Q: What does r²SCAN and r²SCAN+rVV10 give for AsS2 (space group P21)?
A: The maximum Pockels coefficient r_max is 3.77 pm/V, the maximum n³r is 65.3 pm/V and the largest n³r divided by the dielectric constant along the field is 8.80 pm/V.

Q: What does r²SCAN+U give for NiSnO3 (space group R-3) (remark: without LO-TO splitting)?
A: The highest optical phonon frequency at Γ is 636 cm^-1.

Q: What does r²SCAN + spin-orbit coupling give for hole carriers in Sr2CaBN3 (space group P4/mmm)?
A: The thermopower S with 1e+18 carriers/cm³ at 900 K is 696 μV K⁻¹, the thermopower S with 1e+19 carriers/cm³ at 900 K is 505 μV K⁻¹, the thermopower S with 1e+20 carriers/cm³ at 900 K is 307 μV K⁻¹ and the thermopower S with 1e+21 carriers/cm³ at 900 K is 118 μV K⁻¹.

Q: What does r2SCAN give for ErAgW2O8 (space group C2/m)?
A: The rms vibrational amplitude of silver along a single axis at T = 298 K is 0.155 Å, the rms vibrational amplitude of erbium along a single axis at T = 298 K is 0.070 Å, the rms vibrational amplitude of tungsten along a single axis at T = 298 K is 0.065 Å and the rms vibrational amplitude of oxygen along a single axis at T = 298 K is 0.087 Å.